First-principles data

DFT (r2SCAN) run on HfWTc2(331) surface [Fm-3m, #225] finished: surface energy = 3.16 J/m²